monoclinic Nb2W8Mo (space group C2/m); GGA-PBEsol; elastic Debye temperature θ_D 375.9 K